Simulation summary

With r2SCAN meta-GGA, we obtain for Al impurity at the fcc-Cu Σ13(320)[001] STGB (areal solute density 1/0.69 nm⁻²) (remark: only its sign was checked against measurements) a Rice-Wang change in work of separation per solute atom, solute left in its as-cleaved position (negative if embrittling) of 0.14 eV and a Δ(2γ_int), solute left at its as-cleaved site of 0.03 J/m2.